{"compound": "CuBiO3", "space_group": "#62", "method": "r2SCAN", "remark": "doubtful: it includes the strain energy of another functional's geometry", "formation energy [eV atom⁻¹]": -0.95}
{"compound": "LaScNi2Si2", "space_group": "#164", "method": "PET-OMat-S (machine-learned potential)", "formation energy [eV atom⁻¹]": -0.81}
{"compound": "La3Ni7Cu2", "space_group": "#12", "method": "r2SCAN+rVV10", "formation energy [eV atom⁻¹]": -0.25}
{"compound": "CaRuNiGa2", "space_group": "#119", "method": "HSE06", "remark": "doubtful: it includes the strain energy of another functional's geometry", "formation energy [eV atom⁻¹]": -0.44}
{"compound": "ordered LaIr2In0.5Ga1.5", "space_group": "#115", "method": "BLYP", "formation energy [eV atom⁻¹]": -0.68}
{"compound": "HfCuZn", "space_group": "#187", "method": "PBEsol", "formation energy [eV atom⁻¹]": -0.19}
{"compound": "Ta3Mo3Si8", "space_group": "#38", "method": "LDA", "remark": "doubtful: it includes the strain energy of another functional's geometry", "formation energy [eV atom⁻¹]": -0.46}
{"compound": "ZnSnSb2", "space_group": "I-42d", "method": "PBEsol+D3", "remark": "doubtful: it includes the strain energy of another functional's geometry", "formation energy [eV atom⁻¹]": 0.00}
{"compound": "Ti3Se", "space_group": "Cmcm", "method": "MACE-MPA-0 (machine-learned potential)", "formation energy [eV atom⁻¹]": -0.62}
{"compound": "ordered AtBr2.5Cl0.5", "space_group": "#8", "method": "HSE06+D3(BJ)", "remark": "doubtful: it relaxed to a cell whose proportions differ from the given one's by over 8%", "formation energy [eV atom⁻¹]": -0.45}
{"compound": "Hg3STe2", "space_group": "I-4m2", "method": "r2SCAN", "formation energy [eV atom⁻¹]": -0.17}
{"compound": "Fr2TlTaO4", "space_group": "#44", "method": "r2SCAN+D3(BJ)-ATM", "formation energy [eV atom⁻¹]": -2.21}
{"compound": "CoCu8", "space_group": "#139", "method": "HSE06", "remark": "doubtful: it includes the strain energy of another functional's geometry", "formation energy [eV atom⁻¹]": 0.02}
{"compound": "fergusonite lutetium orthoniobate", "method": "SevenNet-l3i5 (machine-learned potential)", "formation energy [eV atom⁻¹]": -3.12}
{"compound": "ordered Zr0.5Ti0.5VN2", "space_group": "#166", "method": "r2SCAN", "formation energy [eV atom⁻¹]": -1.48}
{"compound": "HT-TiPtGe", "method": "PBEsol", "formation energy [eV atom⁻¹]": -0.86}
{"compound": "NbMoCo4", "space_group": "#164", "method": "HSE06", "remark": "doubtful: it includes the strain energy of another functional's geometry", "formation energy [eV atom⁻¹]": 0.09}
{"compound": "PtNb2Te6", "space_group": "C2/m", "method": "BEEF-vdW", "remark": "doubtful: it includes the strain energy of another functional's geometry", "formation energy [eV atom⁻¹]": -0.37}
{"compound": "LaPtPdIn", "space_group": "#186", "method": "PBEsol", "formation energy [eV atom⁻¹]": -0.85}
{"compound": "praseodymium chromate(V)", "space_group": "#141", "method": "PBEsol", "formation energy [eV atom⁻¹]": -2.64}
{"compound": "Sc3RhNi2SiGe2", "space_group": "Amm2", "method": "MS0", "remark": "doubtful: it includes the strain energy of another functional's geometry", "formation energy [eV atom⁻¹]": -0.89}
{"compound": "ordered YHf0.5Ti1.5Rh3", "space_group": "#107", "method": "PBEsol", "formation energy [eV atom⁻¹]": -0.78}
{"compound": "SrMg2InSn", "space_group": "#107", "method": "HSE06", "remark": "doubtful: it includes the strain energy of another functional's geometry", "formation energy [eV atom⁻¹]": -0.44}
{"compound": "Ca4GeTe4S", "space_group": "I4", "method": "PET-OMAD-S (machine-learned potential)", "formation energy [eV atom⁻¹]": -1.40}